## orthorhombic YPd₂Ge in Pnma, orthorhombic, (110) face
DFT (r2SCAN) results
electron work function: 4.11 eV

## cubic MoPd₇ in Fm-3m, cubic
DFT (r2SCAN) results
largest site-resolved magnetic moment: 1.03 Bohr magnetons
volume magnetization μ0M: 0.13 T
unsigned degree of spin polarisation at EF: 20 %
min(E_non-FM) − EFM: 19 meV per magnetic atom

## orthorhombic CaSnN₂ in Pna2₁, orthorhombic
HSE06, with r2SCAN's spin-orbit correction results
calculated bandgap of the photodiode absorber: 2.48 eV

## zinc-blende CoO
hybrid DFT (HSE06) results
calculated bandgap: 2.37 eV

## cubic ZnSc₂O₄ in Fd-3m, cubic
AMSET without the carriers' screening of phonons (r2SCAN's bands fitted to HSE06's, with spin-orbit coupling) results
hole mobility at 600 K (AMSET): 2 cm² V⁻¹ s⁻¹
p-type PF_max (AMSET, 600 K): 7.0 μW/(cm K²)
p-type Seebeck coefficient S (10¹⁹ cm⁻³, 600 K, AMSET): 530 uV/K
p-type zT_max at 600 K for an assumed κ_lat: 0.35
hole mobility μh at 600 K along the second-highest-mobility axis (AMSET): 2 cm² V⁻¹ s⁻¹
Fröhlich scattering rate for holes in the pristine material at 600 K: 350.2 per ps

## hexagonal Gd₂Ni₂Cl in P-6m2, hexagonal
Boltzmann equation in r2SCAN+rVV10 results
remark: without scattering by electrons or spins; metallic, and in good metals electrons carry most of the heat; the lattice part leaves out scattering by electrons, so may be too high
κL,max/κL,min at 300 K (r2SCAN, BTE): 2.70
lattice thermal conductivity along the least conductive direction at 300 K (BTE, r2SCAN): 0.70 W/(m K)
mean phonon thermal conductivity κph at 300 K calculated using r2SCAN with van der Waals corrections: 1.49 W/(m K)

## tetragonal ordered Ga₀.₇₅Al₀.₂₅P in I-42m, tetragonal
G0W0@r2SCAN (with r2SCAN's spin-orbit coupling added) results
calculated lowest direct energy gap at the G0W0 level including spin–orbit interaction: 2.47 eV
calculated minimum direct gap minus fundamental gap from G0W0 with spin-orbit coupling: 0.04 eV

## NaLaMgWO6 in C2/m
DFT (r2SCAN) results
D_calc: 6.44 g/cc
energy above the convex hull of competing phases: -22 meV/atom
atomisation energy per atom: 6.08 eV atom⁻¹

## orthorhombic Ca₃PdSi₃ in Cmcm, orthorhombic, (011) face
DFT (r2SCAN) results
surface energy σ: 0.99 J/m²

## orthorhombic GaAl₂N₃ in Cmc2₁, orthorhombic
a calculation of effective masses (r2SCAN on HSE06's structure, without spin-orbit coupling) results
electron density-of-states effective mass: 0.29 m_0
DOS effective mass md* for holes: 1.64 m_0
direction-averaged hole mass: 1.14 m_0
minimum energy separation to the next conduction band for states near the CBM: 1.64 eV
effective electron mass mn* in the direction of lowest mass: 0.29 m_0
m*e along the heaviest axis: 0.30 m_0

## rhombohedral BiAsTeSe₂ in R3m, rhombohedral
r2SCAN+rVV10 results
volume per atom: 27.8 Å³/atom

## monoclinic Zn₂Si₂BiAs₃ in C2, monoclinic
phonons at Γ and the response to a field (r2SCAN) results
total (electronic + ionic) dielectric constant passed to AMSET: 15.3
effective polar phonon energy: 27 meV